First-principles data

At the B2GP-PLYP-D3(BJ)//ωB97X-D3(BJ) level, the gas-phase dissociation CMe4 → CH2tBu + H (parent molecule: neopentane) (remark: not checked against measurements) shows a bond dissociation energy at 0 K of 4.26 eV. At the B2GP-PLYP-D3(BJ)//ωB97X-D3(BJ) level, the gas-phase dissociation C2F5CH2OH → C2F5 + CH2OH (parent molecule: 2,2,3,3,3-pentafluoro-1-propanol) (remark: not checked against measurements) shows a bond dissociation energy at 0 K of 3.83 eV.